Calculated properties

Formula; Symmetry; Method; Result
MnFe2Ir3; P-3m1, #164; r2SCAN; "ρ 15.12 g/cm³; energy relative to competing phases 41 meV atom⁻¹; atomisation energy per atom 5.90 eV/atom; DOS at E_F 0.32 per eV per atom"
KBaMnFe3O7; P63, #173; r2SCAN+U; "ρ 5.05 g/cm³; energy relative to competing phases 76 meV atom⁻¹"
Ba2Sr3O5; I4/mmm; r2SCAN+rVV10; "ρ 5.49 g/cm³; energy relative to competing phases 29 meV atom⁻¹; atomisation energy per atom 5.38 eV/atom"
Ba5PdTl2; Fmmm, #69; r2SCAN; "ρ 5.93 g/cm³; energy relative to competing phases 22 meV atom⁻¹; atomisation energy per atom 2.74 eV/atom; DOS at E_F 0.65 per eV per atom"